Simulation summary

Task: estimate the a mean-field microkinetic model on r2SCAN+rVV10//rev-vdW-DF2 (worse than guessing on published processes) result for thermal ALD of Ru on Ru(10-15) from Ru(C6H6)(chd), then H2O (doses: 10 Pa for 2 s then 100 Pa for 10 s, with 5 s purges, chd: 1,3-cyclohexadiene) (remark: this model missed its lab check; every site acts as a step edge in the model; the precursor already loosens a ligand as it lands; the model has no sink for the precursor's carbon, so any that stays limits growth; no growth of Ru, with solid RuO2 favoured; that may be false, as this functional puts deposition too far uphill).
Answer: net growth per cycle of ruthenium at a deposition temperature of 100 °C 0.00 atoms/nm², net growth per cycle of ruthenium at a deposition temperature of 200 °C 0.00 atoms/nm² and net growth per cycle of ruthenium at a deposition temperature of 300 °C 0.0051 atoms/nm²

Q: What does HSE06 on r2SCAN+rVV10 geometries give for ZB GaN containing 25% erbium (cation basis) (zero external stress, random alloy modelled by one Ga36Er12N48 SQS) (remark: not checked against measurements; 4f levels left out)?
A: The E_VBM − E_VBM(wurtzite), aligned at the anions is -0.06 eV and the CBM offset from the wurtzite phase with alignment at the anions is -0.16 eV.

Task: estimate the PBEsol ΔSCF on r2SCAN+rVV10 geometries result for a Ga atom (in C4H10Ga; bonded to 2 C, and to Si of the surface) of reacted GaEt3 (split into C4H10Ga (on Si) and C2H5 (on Si)) on bare Si(100), with buckled dimers (p(2×2)) (coverage 0.85 per nm²) (remark: not checked against measurements; other products may be lower).
Answer: core-level Ga 2p3/2 binding-energy shift (relative to Ga bonded to 3 C in gaseous GaEt3) -0.97 eV

Task: estimate the scalar-relativistic r2SCAN result for the isolated neutral Mg–Pb diatomic system (lowest state found, V(r)/(Z_1Z_2e²/4πε_0r)) (remark: not checked against measurements; lacks spin-orbit coupling, which matters here).
Answer: screening function χ at an internuclear separation of 1.6 Å 0.00137, screening function χ at an internuclear separation of 1.8 Å 0.000698, screening function χ at an internuclear separation of 2 Å 0.000287, screening function χ at an internuclear separation of 2.2 Å 3.92e-05, screening function χ at an internuclear separation of 2.4 Å -0.000103 and screening function χ at an internuclear separation of 2.6 Å -0.000176